DFT results

We ran optB88-vdW//r2SCAN+rVV10 on MoO2Br2 adsorbed on a full inhibitor layer of aniline (bound by aniline → C6H6N* + ½ H2; 2.7 per nm²) on bare W(110) (1.48 nm² cell) (remark: not checked against measurements) and found that its ΔE_ads for the molecularly adsorbed state (negative = stable) is -1.64 eV.
When the reaction Mo(MeCp)(CO)2(NO) → Mo(MeCp)(CO)(NO)* + CO (Mo(MeCp)(CO)2(NO) = dicarbonyl(methylcyclopentadienyl)(nitrosyl)molybdenum) at a full inhibitor layer of (dimethylamino)trimethylsilane (bound by SiMe3(NMe2) + H* → SiC3H9* + C2H7N; 2.8 per nm²), less one molecule per cell, on amorphous SiO2 with 4.1 OH/nm² (1.45 nm² supercell) is calculated with ωB97M-V//r2SCAN+rVV10 (remark: not checked against measurements; one patch of a glass that a learned potential made; the slab has a lower form), the adsorbed-product state energy with respect to the isolated reactants is 0.36 eV and the overall reaction energy, separated reactants to separated products is 0.56 eV.